Computed values

| Crystal | Symmetry | Case | Theory | Static dielectric constant κ | expt. |
|---|---|---|---|---|---|
| Na2HOCl | P21/m | - | r²SCAN | 6 | - |
| scheelite-type BaWO4 | I41/a | at 6 GPa | GGA-PBEsol | 9 | BaWO4 (scheelite, I41/a) at ambient pressure: static permittivity 8.1 (ceramic, at microwave frequency) |